{"compound": "tetragonal Au4ZrSc5 (110) surface", "space_group": "P4/mmm", "system": "7.0 Å film", "method": "GGA-PBEsol", "E_surf [J/m^2]": 1.30}
{"compound": "hexagonal AlY6Sb2 (10-10) surface", "space_group": "P-62m", "system": "21.2 Å film", "method": "HSE06", "remark": "doubtful: it includes the strain energy of another functional's geometry", "E_surf [J/m^2]": 0.85}
{"compound": "NiAu", "space_group": "P4/nmm", "system": "(100) surface, 11.3 Å film", "method": "MACE-MPA-0 (machine-learned potential)", "E_surf [J/m^2]": 1.37}
{"compound": "orthorhombic Al2AgMgSr (010) surface", "space_group": "Imm2", "system": "4.5 Å film", "method": "GGA-PBEsol", "E_surf [J/m^2]": 0.89}
{"compound": "monoclinic CdPb5S6 (100) surface", "space_group": "C2/m", "system": "10.1 Å film", "method": "MACE-MPA-0 (machine-learned potential)", "E_surf [J/m^2]": 0.31}
{"compound": "monoclinic WTiO5 (010) surface", "space_group": "Cm", "system": "7.6 Å film", "method": "r²SCAN", "E_surf [J/m^2]": 0.59}
{"compound": "tetragonal Cd5Se4Te (100) surface", "space_group": "I-4", "system": "19.5 Å film", "method": "PET-OMat-S (machine-learned potential)", "E_surf [J/m^2]": 0.49}
{"compound": "tetragonal ZnAgZr4 (110) surface", "space_group": "P4/mmm", "system": "4.6 Å film", "method": "BEEF-vdW", "remark": "doubtful: it includes the strain energy of another functional's geometry", "E_surf [J/m^2]": 1.62}
{"compound": "tetragonal SnPb3Se4 (100) surface", "space_group": "I4/mmm", "system": "12.1 Å film", "method": "GGA-PBEsol", "E_surf [J/m^2]": 0.18}
{"compound": "monoclinic Fe2P2O7 (010) surface", "space_group": "C2/m", "system": "11.9 Å film", "method": "r²SCAN+rVV10", "remark": "doubtful: the cells may differ in a second way, such as a distortion that only some of them made, so their differences needn't come from the stated change", "E_surf [J/m^2]": 0.55}
{"compound": "Pd4Sn", "space_group": "Fdd2", "system": "(100) surface, 7.2 Å film", "method": "MACE-MPA-0 (machine-learned potential)", "remark": "doubtful: the cells may differ in a second way, such as a distortion that only some of them made, so their differences needn't come from the stated change", "E_surf [J/m^2]": 1.01}
{"compound": "tetragonal Nb5Ta4 (100) surface", "space_group": "I4/mmm", "system": "9.8 Å film", "method": "HSE06", "remark": "doubtful: it includes the strain energy of another functional's geometry", "E_surf [J/m^2]": 2.47}